DFT results

crystal	space group	case	theory	result	measured
gallium(III) arsenide	F-43m	temperature: 300	Boltzmann equation in PET-MAD, on a structure that the potential relaxed and DFT didn't	MLIP-BTE ⟨κ_lat⟩ at 300 K 36.52 W/mK; phonon thermal conductivity in the direction of highest conductivity at 300 K from Boltzmann transport calculations with an ML potential 36.52 W/mK; lowest directional lattice thermal conductivity at 300 K from the Boltzmann transport equation with a machine-learning interatomic potential 36.52 W/mK; κ_L,max/κ_L,min at 300 K (MLIP, BTE) 1.00; mean phonon thermal conductivity κ_ph at 300 K for isotopically pure material (Boltzmann transport, machine-learned force field) 37.29 W/mK; mean relative phonon linewidth at 300 K (BTE, machine-learning potential) 0.52 %	thermal conductivity 46 W/(m K) (typical value)
HgPt	P4/mmm	(101) face	r2SCAN meta-GGA	work function Φ 4.91 eV	-
InCu2O4	R-3m	(10-11) face	r2SCAN meta-GGA	specific surface energy 0.69 J m⁻²	-
Sr2NiZn2As3	P63/mmc	-	r2SCAN with spin-orbit coupling in second variation	magnetocrystalline anisotropy constant K (r2SCAN) 0.14 MJ/m³; magnetic anisotropy energy (MAE) per magnetic atom calculated with the r²SCAN functional 0.159 meV; μ_orb of the most magnetic atom (r2SCAN) 0.037 μB	-
ZnPd2	I4/mmm	spin-orbit: if heavy	phonons alone in r2SCAN, at 300 K	intrinsic (phonon-limited) resistivity ρ_e-ph at T = 300 K (r²SCAN plus SOC correction, if any) 2.73 μΩ·cm; electron λ_mfp (300 K, r2SCAN, any SOC correction applied) 37.9 nm	-
WV2SnSrO11	Pc	-	r2SCAN meta-GGA	net spin moment 0.00 μ_B/atom	-
AlBe2AgO4	R-3m	temperature: 300	r2SCAN meta-GGA	κ_L along c at 300 K (r2SCAN-BTE) 27.49 W/mK	-
Pd4O2BrCl3	Imm2	-	r2SCAN meta-GGA	B_0 55 GPa	-
HgTe6	C2	temperature: 300, bands: hse06, carriers: electrons, doping: 19	perturbation theory (r2SCAN)	optical dielectric constant (AMSET input) 25.4	-
Co4Hf3MgSb4	P-43m	-	r2SCAN meta-GGA	crystal density 9.65 g/cm3; signed distance to the hull of all other phases (positive above) 97 meV atom⁻¹; atomisation energy per atom 4.66 eV/atom; density of states at the Fermi energy 0.80 per eV per atom	-
GaBa4Sb3O12	I41/amd	-	r2SCAN+rVV10	crystal density 6.93 g/cm3; signed distance to the hull of all other phases (positive above) 24 meV atom⁻¹; atomisation energy per atom 5.08 eV/atom	-
InSb2Se4I	C2/m	-	r2SCAN meta-GGA	calculated VBM–CBM gap 0.93 eV	-